First-principles data

PBEsol run on Na2TaNb5O16 (P1) (remark: doubtful: the cell isn't fully relaxed) finished: low-frequency dielectric constant = 26.1